C [#227], Ag substitutional (Ag(C)), ground-state structure at each charge state q; HSE06 hybrid DFT (remark: the spin is unsure); (+/0) defect level above the top of the valence band: 1.45 eV; rate of change with pressure of E_T − E_V for the (+1/0) level: 3 meV/GPa; d(E_C − E_T)/dp, +1/0 level: 2 meV/GPa